We ran GGA-PBEsol on MnPd2PtO6 [Cmmm] (remark: doubtful: the cell and its end members may not have kept one structure) and found that its E_mix (ref. MnPt3O6 and MnPd3O6, both Cmmm) is -0.865 meV atom⁻¹.